{"compound": "tetragonal AlWNbTi", "space_group": "P4mm, tetragonal", "system": "(110) surface, 4.6 Å film", "method": "HSE06", "electronic density of states near the Fermi level (within about 0.2 eV) [states/eV per atom]": 0.639}